Computed values

We ran HSE06 hybrid DFT on Sn3GeO8 (Cm) and found that its lattice constant a is 14.55 Å, its lattice constant b is 3.107 Å and its lattice constant c is 10.34 Å.

When V_{Te}^× (6-fold site) in Te2Se (R3m) (48-atom simulation cell) is calculated with r2SCAN+D3(BJ), the mean outward shift of the defect site's first shell of neighbours is -0.408 Å and the largest shift of a host atom is 2.555 Å.